DFT results

Q: What does a mean-field microkinetic model on rev-vdW-DF2 (worse than guessing on published processes) give for two-step (AB) thermal ALD of Mo on single-crystal Mo(321), A = MoCl4, B = H2 (doses: 10 Pa for 2 s then 100 Pa for 10 s, with 5 s purges) (remark: this model missed its lab check; depends on steps whose barriers are unknown; every site acts as a step edge in the model; no growth of Mo; that may be false, as this functional puts deposition too far uphill)?
A: The net per-cycle Mo growth at 100 °C is 0.00 atoms/nm², the net per-cycle Mo growth at 300 °C is 0.00 atoms/nm² and the net per-cycle Mo growth at 400 °C is 0.057 atoms/nm².

Task: estimate the HSE06 on r2SCAN geometries result for an O atom (bonded to 2 In and 2 Zn at 1.98 to 2.16 Å) in a-InGaZnO4 at a low density of 4.75 g/cm³ (defect-free, melt-quenched sample 6) (remark: such values missed their lab check; a learned potential made the glass).
Answer: ¹⁷O QCC (C_Q) 2.23 MHz

Task: estimate the rev-vdW-DF2 result for the band of the Si-O stretch of O bonded to In and Si (one mode per cell) at the reacting site after the step O-H* + InMe3 → O-InMe2* + CH4 on α-cristobalite SiO2(101) with 4.9 single silanols per nm² (1.6 nm² cell) (remark: not checked against measurements; the product may have lower forms).
Answer: surface-normal component of the infrared intensity per cell 160 km/mol

Q: What does r2SCAN on r2SCAN+rVV10 geometries give for an O atom (in MoO2; bonded to Mo) of the adsorbed product of the step MoO2Cl* → MoO2* + Cl* (earlier: MoO2Cl2 dissociates at its bond to Cl) on clean Co(0001) (surface concentration Γ = 1.19 nm⁻²) (remark: the product may have lower forms)?
A: The ground-state Bader charge of O is -0.82 e, the atoms-in-molecules (AIM) charge on O with the core vacancy present and its charge counted is -0.60 e and the screening electrons gained by the adsorbate with the core hole (Bader count, which overstates charge transfer) is 0.98.

Q: What does LAK on r2SCAN geometries give for an In atom (bonded to 5 O; 2.74 Å from the defect) at interstitial H (charge -1; as a hydroxyl; nearest metals Ga at 2.3 Å, In at 2.7 Å, In at 2.7 Å, Zn at 3.1 Å and In at 3.2 Å) in amorphous mixed oxide of indium, gallium and zinc in the atomic proportions 3:1:2 (remark: such values missed their lab check, which had only other elements; a learned potential made the glass; metals trap two of the electrons, and in HSE06 such forms are almost never as stable as charge +1; includes a lasting rearrangement of the glass)?
A: The ¹¹⁵In NQCC (C_Q) is -190 MHz.

Task: estimate the r2SCAN meta-GGA result for off-center H on Ir's site in Ir (Fm-3m) (remark: not checked against measurements).
Answer: defect formation energy relative to the lowest-energy H site 0.52 eV

Task: estimate the DD-PBE0 on HSE06 geometries result for a substitutional technetium atom in diamond cubic silicon (charge 0, spin 1/2, about D2d symmetry, nucleus: Si with 4 Si at 2.36 Å, 7.69 Å from the atom with the most spin, mean of 4 alike) (remark: the isotropic part lacks core polarization).
Answer: ²⁹Si a_iso -1.61 MHz and ²⁹Si anisotropic hyperfine parameter b (with A∥ = a + 2b) -0.32 MHz

Task: estimate the r2SCAN+rVV10 result for an O atom (in C2H6AlO3; bonded to 2 O) of the adsorbed product of the step O-AlMe2* + O3 → O-AlMe(CH2-OOOH)* (earlier: AlMe3 monomer binds at O-H and loses Me as CH4) on hydroxylated α-Al2O3(0001), with 15.3 bridging OH per nm² (coverage 0.73 per nm²) (remark: the product may have lower forms).
Answer: shortest O–O bond length 1.44 Å, largest bond length d(O–O) 1.47 Å and height z (z = 0 at the top heavy atom of the adsorbate-free surface) 3.1 Å